{"formula": "P on Si's site near the interface of SiO2 on Si0.75Ge0.25(001) strained to Si", "case": "1.1 Å from interface 1 in a-SiO2, coordinated by 4 O", "xc": "r2SCAN", "remark": "one site in one model; shallow levels aren't counted", "lowest-energy charge state over the entire Si0.75Ge0.25 bandgap [e]": 1}